Formula, Case, Theory, Remark, Result
clean Rh(111), "O atom (in CO; bonded to C) of the adsorbed product of the step CoCp(CO)2 → Co(C5H5)(CO)* + CO*, coverage 1.01 per nm²", PBEsol ΔSCF on r2SCAN+rVV10 geometries, not checked against measurements; the product may have lower forms, "core-level O 1s binding-energy shift (relative to O bonded to C in gaseous CoCp(CO)2, after adding the adsorbate-free surface's work function) -3.29 eV"
antiferrodistortive SrTiO3, "Mg substituting for Ti, charge -2, atom: O with 1 Ti at 1.84 Å, 1 Mg at 2.03 Å and 4 Sr at 2.60 to 2.87 Å, 2.0 Å from the defect", HSE06 ΔSCF on r2SCAN geometries, such values missed their lab check, O 1s core-level shift relative to the same site in the perfect crystal -0.24 eV; ΔEB(O 1s) relative to the perfect-crystal O site average -0.24 eV